First-principles data

CCSD(T)//ωB97X-D3(BJ) predicts that the electron-impact fragmentation of CrOF₃ gas into the cation CrOF₂⁺ and the atomic anion F⁻ (remark: not checked against measurements; some of this molecule's thresholds have a large triples correction; spin-contaminated) has a thermochemical threshold at 0 K of 11.52 eV.
RPBE//rev-vdW-DF2 predicts that CH₂C(a) → CH₂(a) + C(a) on the tungsten (110) surface (remark: not checked against measurements) has a reaction energy with each species adsorbed separately of -0.18 eV.
r2SCAN+rVV10 on rev-vdW-DF2 geometries gives an ordered monolayer of the alkyne C14H26 (Si-H* + R-C≡CH → Si-CH=CHR*, R = dodecyl) on Si(100)-(2×1):H with one H per dimer Si (grafting density 3.38 molecules/nm², 2 per simulation cell) (remark: not checked against measurements) a reaction energy per molecule relative to the uncoated surface and gas-phase molecules (negative = favorable) of -3.06 eV.
transition-state theory on ωB97M-V//r2SCAN+rVV10 gives the reaction O-H* + Ru(acac)2(CO)2 → O-Ru(acac)(CO)2* + Hacac (Ru(acac)2(CO)2 = bis(acetylacetonato)dicarbonylruthenium) on OH- and NH-terminated β-Si₃N₄(0001) (6.0 OH/nm², 6.0 NH/nm²) (1.50 nm² slab cell, gas phase at 10 Pa) (remark: r2SCAN+rVV10 missed its lab check on sticking probabilities; the saddle may be that of another motion; the slab has a lower form) an Arrhenius Ea of the reaction from the adsorbed state at 250 °C of 1.11 eV, a log10 of the rate constant from the adsorbed state in s⁻¹ at 250 °C of 2.5, a log10(k_rev/s⁻¹) at 250 °C of 9.5 and a decadic logarithm of the reaction probability per incident molecule at 250 °C of -9.1.
ωB97X-D3(BJ) gives gaseous Sb(iPr)Cl2⁻ (doublet, anion of: dichloro(isopropyl)antimony) a Hirshfeld spin population ρ_spin of each Cl of 0.05.
r2SCAN gives the N_O defect in a-In-Ga-Zn-O with a cation ratio of In:Ga:Zn = 5:1:6 (charge +1, as N bonded to an O, with O bonded to In at 2.16 Å, Zn at 2.20 Å, and N bonded to Ga at 1.94 Å, In at 2.21 Å, In at 2.32 Å) (remark: a learned potential made the glass) a R_O-N of 1.475 Å, a harmonic frequency of the defect's highest localized mode with the host clamped of 819 cm⁻¹, a net charge on that O (Bader partitioning) of -0.88 e and a net charge on that N (Bader partitioning) of -0.83 e.
HSE06 ΔSCF on r2SCAN+rVV10 geometries predicts that a surface Sn atom (bonded to 5 O; 1.6 Å below the surface's top heavy atom; one of 6 alike) of clean rutile SnO₂(110) surface (remark: its lab check passed, but had no case like this; less sure, as electrons probably drifted into a level that the hole pulls down) has a Sn 3d5/2 binding energy shift relative to the substrate peak of 0.92 eV.
r2SCAN gives a vacancy–Ge defect pair (v_Ta–Ge_Ta) in WC-type TaN (at the lowest point of the migration energy curve) (remark: not checked against measurements) a local magnetic moment on the solute atom of 0.0 μ_B and a change in total magnetic moment due to the defect of 1.1 μ_B.
ωB97M(2)//PBE0-D3(BJ) gives the gas-phase reaction InH2Et → InH + C2H6 (remark: not checked against measurements) a ΔrH(298 K) of -29.9 kJ mol⁻¹.
ωB97M-V/SMD//B3LYP-D4 gives the second transition state in the aqueous cleavage of the Sn-O bond of Sn(OH)3-OSi(OH)3 (a cluster model of a silicate of Sn) by HF with H3O⁺ (3 further explicit waters, etchant at 1 mol/L, its parts already together, a path on which the metal first binds the new group; at this point: 2 H transfers) a Wiberg bond order between the central Sn and the leaving O of 0.40, an intrinsic atomic orbital partial charge on the central tin atom of 2.03 e and an IAO charge q(O) of the leaving atom of -0.94 e.
binary-encounter-Bethe (BEB) theory on Hartree-Fock orbitals with an ωB97M-V threshold predicts that gaseous CF3CH=CHCF3 (name: (E)-1,1,1,4,4,4-hexafluoro-2-butene) has a total electron ionization (EI) cross-section maximum of 11.5 Å².
ωB97X-D3(BJ) gives gaseous MoCpCl(CO)⁻ (doublet, anion of: carbonylchloro(cyclopentadienyl)molybdenum) a Hirshfeld spin population ρ_spin(Cl) of 0.01 and a Hirshfeld spin on the bound CO of -0.01.
r2SCAN gives an Sn atom inserted into amorphous AlN (q = +1, mean over supercells) (remark: a learned potential made the glass; charge or spin leaves the guest in some cells) a Bader charge of Sn at the migration saddle point of 0.74 e, a total magnetization at the diffusion saddle point of 1 μ_B, a nearest-neighbor distance of Sn at the transition state of migration of 2.06 Å and a host strain energy at the saddle point of the hop of 6.31 eV.
ωB97X-D3(BJ) gives gaseous HfFCl2⁻ (singlet, anion of: dichlorofluorohafnium) a harmonic vibrational frequency of mode 1 of 6 (ascending order) of 53 cm⁻¹, a harmonic vibrational frequency of mode 2 of 6 (ascending order) of 79 cm⁻¹, a harmonic vibrational frequency of mode 3 of 6 (ascending order) of 108 cm⁻¹, a harmonic vibrational frequency of mode 4 of 6 (ascending order) of 317 cm⁻¹, a harmonic vibrational frequency of mode 5 of 6 (ascending order) of 327 cm⁻¹ and a harmonic vibrational frequency of mode 6 of 6 (ascending order) of 589 cm⁻¹.
harmonic transition-state theory on r2SCAN+rVV10//rev-vdW-DF2 gives the reaction Nb(CH3)2* → Nb(CH3)* + CH3* on Si-terminated NbSi2(10-12) (remark: the same calculation in rev-vdW-DF2 missed its lab check on barriers; a bond is so stretched that an adsorbate may be little more than its pieces) a log₁₀ of the forward rate constant kf (s⁻¹) at 200 °C of 12.0, a log₁₀ of the forward rate constant kf (s⁻¹) at 300 °C of 12.3 and a log₁₀ of the forward rate constant kf (s⁻¹) at 400 °C of 12.4.
r2SCAN gives a missing O atom (v_O) in cubic Sc₂O₃ (q = +2) (remark: such values missed their lab check) an O 1s EB(defective) − EB(pristine) in the initial-state picture for an atom 2.5 Å from the defect centre of 0.75 eV, an initial-state O 1s BE shift vs. pristine bulk (one atom at 2.6 Å from the defect center, lower-valued of 2 distinct environments there) of 0.64 eV, an oxygen 1s initial-state chemical shift in binding energy, referenced to the perfect lattice and averaged over the 2 atoms in the higher-valued of 2 distinct sets lying 2.6 Å from the centre of the defect of 0.73 eV, an O 1s EB(defective) − EB(pristine) in the initial-state picture for an atom 2.7 Å from the defect centre of 0.80 eV, an O 1s binding-energy shift from the defect-free crystal in the initial-state approximation (average of 4 atoms 3.2 Å from the defect center) of 0.49 eV and an O 1s binding-energy shift from the defect-free crystal in the initial-state approximation (average of 2 atoms 3.5 Å from the defect center) of 0.44 eV.
transition-state theory with Eckart tunneling on ωB97M-V//ωB97X-D3(BJ) gives the gas-phase addition RuOF4 + HCl → Ru(OH)ClF4 (remark: not checked against measurements; spin-contaminated; needs a change of spin, so may be far slower; may be far slower at low pressure) a log10 reaction probability per collision (100 °C, triplet channel, high-pressure limit) of -20.4, a log10 reaction probability per collision (200 °C, triplet channel, high-pressure limit) of -16.7, a log10 reaction probability per collision (300 °C, triplet channel, high-pressure limit) of -14.3 and a log10 reaction probability per collision (400 °C, triplet channel, high-pressure limit) of -12.5.
r2SCAN on HSE06 geometries gives a vacancy–Al defect pair (v_Ga–Al_Ga) in InGaZnO₄ [#10] (Ga and Zn ordered in rows, charge -2, spin 1/2, about Cs symmetry, nucleus: O with 1 Al at 1.91 Å and 3 In at 2.21 to 2.24 Å, 2.61 Å from the atom with the most spin) (remark: in a test radical the isotropic part was over 25% off the all-electron value) an a_iso(¹⁷O) of -5.36 MHz and an anisotropic part b of the ¹⁷O hyperfine interaction (A∥ = a_iso + 2b) of -7.54 MHz.
HSE06 ΔSCF predicts that a Si atom (bonded to 3 Si at 2.35 to 2.42 Å; 0.0 Å from the defect's centre; 0.4 Å into the Si from the Si/SiO2 interface at the channel's lower face) at a Si dangling bond (backed by three Si) (charge -1; 0.4 Å into the Si from the Si/SiO2 interface at the channel's lower face) in a stack of HfO₂ on Si(001) with an interfacial SiO₂ layer (remark: atoms' shifts narrowly missed their lab check; one small model of the interface; the frozen core made Si's shifts 12% too large in test molecules) has a binding-energy shift of the Si 2p photoemission line from its mean position in the defect-free Si interior of -1.42 eV.
PBEsol on r2SCAN+rVV10 geometries predicts that Si-substituted anatase TiO₂ (1 Si on Ti sites per 8 formula units) (film orientation: (001), biaxial strain: 0%, space group: P4̄2m, axes: ideal anatase cell with a ≤ b) (remark: not checked against measurements) has an average BEC of Ti along a of 6.26 e, a mean Born charge of titanium in the b direction of 6.26 e, a mean Born effective charge Z*cc of Ti of 5.56 e, an average BEC of Si along a of 4.88 e, a mean Born charge of silicon in the b direction of 4.88 e and a mean Born effective charge Z*cc of Si of 4.40 e.
B2GP-PLYP-D3(BJ)//ωB97X-D3(BJ) predicts that the gas-phase electron-impact dissociative ionization e + GeCl₃(NiPr₂) → GeCl₂(NiPr₂)⁺ + Cl + 2e (remark: not checked against measurements) has a thermochemical threshold at 0 K of 10.74 eV.
rev-vdW-DF2//r2SCAN+rVV10 gives the reaction OctSH → C8H17S* + H* (by S-H scission, opening one of the surface's Si-O bonds; OctSH = 1-octanethiol) on methylated amorphous SiO₂ as a model for SiOCH, with 2.8 Si–CH₃ nm⁻² and 1.4 OH nm⁻² (lateral cell area: 2.90 nm²) (remark: r2SCAN+rVV10 missed its lab check on barriers; one patch of a glass that a learned potential made; the slab may have a lower form) an activation energy from the adsorbed state of 1.44 eV and a ΔE‡ relative to the separated reactants of 0.60 eV.
ωB97X-D3(BJ) predicts that gaseous Fe(C4H6)(CO)3⁺ (doublet, cation of: (butadiene)tricarbonyliron) has a zero-point energy of 3.128 eV.
harmonic transition-state theory on optB88-vdW//rev-vdW-DF2 predicts that the surface reaction CH₃C(CH₂)CH₃* → CH₃C(CH)CH₃* + H* on the Al-terminated γ-TiAl(110) surface (remark: the same calculation in rev-vdW-DF2 missed its lab check on barriers) has a log₁₀ of the forward rate constant kf (s⁻¹) at 200 °C of 3.9, a log₁₀ of the forward rate constant kf (s⁻¹) at 300 °C of 5.2, a log₁₀ of the forward rate constant kf (s⁻¹) at 400 °C of 6.1, a log10 of the reverse rate coefficient in s⁻¹ per surface site at 300 °C, for unit coverages of the reacting species of 3.6 and a log10 of the reaction probability per gas-surface collision at 300 °C of -6.0.
r2SCAN with spin–orbit coupling predicts that CsCl-type LiAg (remark: not checked against measurements) has a spin-summed Fermi surface area of 31.0 Å⁻², a Fermi velocity averaged over the Fermi surface of 11.9 ×10⁵ m/s and a DOS at EF of 0.274 states/(eV atom).
HSE06 on r2SCAN geometries gives an O atom (bonded to 1 In, 2 Ga and 1 Zn at 1.85 to 2.35 Å) in amorphous In-Ga-Zn oxide (In:Ga:Zn = 2:2:1) (defect-free, quenched sample 1) (remark: such values missed their lab check; a learned potential made the glass) a ¹⁷O QCC (C_Q) of 2.47 MHz.
PBEsol ΔSCF on r2SCAN+rVV10 geometries predicts that a surface O atom (bonded to 2 Hf, and to C of the adsorbate; 0.9 Å below the adsorbate-free surface's top heavy atom) beside intact adsorbed butanal on hydroxylated monoclinic HfO2(-111), with 2.3 terminal OH and 2.3 bridging OH per nm² (coverage 0.76 per nm²) (remark: its lab check passed, but had no case like this; a bond of the surface opens) has an O 1s binding energy (referenced to the vacuum level of the adsorbate-free surface, calibrated to one measured line) of 536.45 eV and an O 1s binding energy shift relative to the substrate peak of 1.10 eV.
DD-PBE0 on HSE06 geometries gives a Ge dopant on a N site (Ge_N) in AlN (charge 0, spin 1/2, about C1 symmetry, nucleus: Al with 3 N at 1.88 to 1.89 Å and 1 Ge at 2.26 Å, 2.26 Å from the atom with the most spin) an e²qQ/h of ²⁷Al of 3.29 MHz and an atomic spin population (Voronoi partitioning) of 0.006 electrons.
r2SCAN predicts that an O atom (bonded to 1 In and 3 Zn; to 1 In and 4 Zn without the defect; 2.85 Å from the defect) at an O vacancy holding one H (charge -1; as H on metal; the missing O was bonded to 1 In and 3 Zn; nearest metals Zn at 1.9 Å, Zn at 2.0 Å, Zn at 2.1 Å, In at 2.1 Å and Zn at 3.0 Å) in amorphous In-Zn-O with In:Zn = 1:3 (remark: not checked against measurements; a learned potential made the glass; it may ionize in a larger cell; metals trap two of the electrons, and in HSE06 such forms are almost never as stable as charge +1; without the cell's charged background, about 0.2 eV higher per unit of positive charge; with the core hole its sign may differ) has an initial-state O 1s core-level binding energy shift relative to the O average in the defect-free film of 0.19 eV and an initial-state ΔBE(O 1s) vs. the same atom without the defect of 0.26 eV.
r2SCAN-D4/SMD//B3LYP-D4 predicts that the cleavage of the Ge–Ge bond in the Ge cluster model Ge(OH)₃-GeH₃ by aqueous HF₂⁻ (1 M etchant, 3 more waters treated explicitly, associative channel) (remark: this method missed its lab check) has a relative Gibbs energy of the pre-reactive complex (25 °C, separated reactants as zero) of 10.0 kJ mol⁻¹, a Gibbs free energy change at 25 °C from the separated reactants to transition state 1 (Ge-F bond-forming step) of 40.0 kJ mol⁻¹, a ΔG(INT1, adduct) at 25 °C relative to separated reactants of 28.9 kJ mol⁻¹, a free energy of the second transition state (Ge–Ge bond breaking) with respect to the isolated reactants at 25 °C of 124.9 kJ mol⁻¹, a relative free energy of the bond-cleaved second intermediate bearing a new group on its center (25 °C, sum of isolated reactants set to zero) of 114.4 kJ mol⁻¹ and a ΔG(separated reactants → H-transfer TS3) at 25 °C of 109.6 kJ mol⁻¹.
r2SCAN+rVV10 gives polar o-HfO₂ co-doped on the cation sublattice with Sc (6.25%) and Nb (6.25%) (zero stress, one Hf₂₈Sc₂Nb₂O₆₄ SQS supercell, coherent switching, oxygen moving across the cation planes, Pbcm pathway) a transition-state volume per cation of 32.16 Å3 and a calculated band-gap energy (at the transition state) of 3.72 eV.
r2SCAN gives an O–H defect pair (Oᵢ–Hᵢ) in zinc blende Si₀.₅Ge₀.₅ (an ordered alloy, charge -1, Cs symmetry, local vibrational mode: the 7th highest of 8, in a phonon gap) a fraction of the mode's kinetic energy on a Si atom 1.60 Å from the defect's H atom of 0.34, a fraction of the mode's kinetic energy localized on the defect's O atom of 0.26, a kinetic energy distribution (KED) fraction for one silicon atom in the vicinity of the defect of 0.14, a fractional contribution of a nearby germanium atom to the kinetic energy of the mode (greater of 2 such contributions) of 0.04, a fraction of the mode's kinetic energy on a nearby Ge atom (smaller contribution of 2 such atoms) of 0.04 and a fraction of the mode's kinetic energy on a Ge atom 1.81 Å from the defect's O atom of 0.02.